DFT results

| Compound | Space group | Theory | Remark | Mixing energy relative to ZrSiO$_4$ and ZrPbO$_4$ in the I41/amd structure [meV atom⁻¹] |
|---|---|---|---|---|
| PbZr$_2$SiO$_8$ | #119 | DFT (PBEsol) | doubtful: the cell and its end members may not have kept one structure | 62.70 |